According to PET-OMAD-S (machine-learned potential), tetragonal Ti2TaRu3 (P4/mmm, no. 123) has a ΔH_f of -0.6 eV/atom.
According to DFT (PBEsol), CuCo (R-3m) (on the lattice of RhCo) has an average nearest-neighbor distance ⟨d_NN⟩ of 2.568 angstrom and an avg. NN distance at the Cu site (12 neighbors) of 2.586 angstrom.